formula; space group; system; expt.; method; remark; result
ordered Sb₂S₁.₅Se₀.₅Te; -; atomically thin sheet; -; GGA-PBE; doubtful; ionization potential 5.14 eV
C; -; N_C in a sheet, 3.12% N-doped; -; HSEsol; -; E_vac − E_F 3.56 eV
HfPtS4; P2/m; sheet, 1 layer; -; GGA-PBEsol; -; electron affinity χ 5.25 eV
NiSi(100) surface; Pmmn; 10.4 Å slab; NiSi (Pnma): work function 4.82 eV; GGA-PBE; -; E_vac − E_F 4.71 eV